We ran r2SCAN on Ag$_{3}$VS$_{4}$ (space group P-43m, No. 215) and found that its volume is 26.9 Å³ per atom.
When GaZrO4 (space group P-1) is calculated with r2SCAN, the volume is 11.9 Å³ per atom.
When ZnCo$_{3}$MnFe$_{6}$GeO$_{16}$ (space group Cm, No. 8) is calculated with r2SCAN+U, the volume is 10.8 Å³ per atom.
We ran r2SCAN+rVV10 on Sn$_{2}$Ge$_{2}$Sb$_{5}$ (space group P-3m1, No. 164) and found that its volume is 29.8 Å³ per atom.
We ran r2SCAN+U on CuCoF$_{3}$ (space group P-1, No. 2) and found that its volume is 11.8 Å³ per atom.
We ran r2SCAN on Sr$_{2}$NbMoO$_{6}$ (space group P4/mbm, No. 127) and found that its volume is 12.9 Å³ per atom.
When NdTm4OsTe4 (space group Cm) is calculated with r2SCAN+rVV10, the volume is 28.6 Å³ per atom.
We ran r2SCAN on BaLaSbO$_{5}$ (space group Pnma, No. 62) and found that its volume is 15.4 Å³ per atom.